{"formula": "gaseous MoCl5(AsH3)", "case": "name: (arsine)pentachloromolybdenum", "xc": "ωB97X-D3(BJ)", "largest Cl–Mo–Cl bond angle [°]": 158}